{"compound": "Br4 Cl2 Cs3 Sc1", "space_group": "C2/c, monoclinic", "method": "GGA-PBE", "magnetization M [μ_B/atom]": 0.00}